Simulation summary

When CH2CH* dissociation to C2H2* + H* at the (10-15) surface of ruthenium is calculated with harmonic transition-state theory on RPBE//rev-vdW-DF2, the log10 k_fwd (s⁻¹) at 200 °C is 10.0, the log10 k_fwd (s⁻¹) at 300 °C is 10.5, the log10 k_fwd (s⁻¹) at 400 °C is 10.9 and the log10 of the reverse reaction rate per site in s⁻¹ at unit coverages and 300 °C is 4.3.

We ran harmonic transition-state theory on rev-vdW-DF2 on the reaction Mo(CH2CHCH2)Cp(CO)2* → Mo(CH2CHCH)Cp(CO)2* + H* on Mo(110) precovered with 1.7 CH2CHCH2 per nm² (A = 1.75 nm²) (remark: this method missed its lab check on clean surfaces' barriers; an adsorbed state may be short-lived; may be too fast, as any rise to the separated fragments isn't counted) and found that its log10 k_fwd (s⁻¹) at 200 °C is 9.8, its log10 k_fwd (s⁻¹) at 300 °C is 10.4 and its log10 k_fwd (s⁻¹) at 400 °C is 10.9.

We ran harmonic transition-state theory on r2SCAN+rVV10//rev-vdW-DF2 on the reaction RhCl(PF3)2* → RhCl(PF3)* + PF3* on Rh(111) precovered with 5.7 NH per nm² (1.57 nm² cell) (remark: the same calculation in rev-vdW-DF2 missed its lab check on clean surfaces' barriers; the barrier may be too high, as the path starts above the reactants' lowest state; an earlier saddle may be higher; the slab's lower magnetic state isn't used; may be too fast, as any rise to the separated fragments isn't counted) and found that its log10 k_fwd (s⁻¹) at 200 °C is 6.6, its log10 k_fwd (s⁻¹) at 300 °C is 7.6, its log10 k_fwd (s⁻¹) at 400 °C is 8.2 and its log10 γ (reaction probability per gas-phase collision with the surface, no blocking by the layer, 300 °C) is 0.0.

When the reaction IrCp(CO)* → Ir(CO)* + (Cp)* on Ir(111) is calculated with harmonic transition-state theory on RPBE//rev-vdW-DF2, the log10 k_fwd (s⁻¹) at 200 °C is 1.5, the log10 k_fwd (s⁻¹) at 300 °C is 3.2, the log10 k_fwd (s⁻¹) at 400 °C is 4.5 and the log10 of the reverse reaction rate per site in s⁻¹ at unit coverages and 300 °C is 7.7.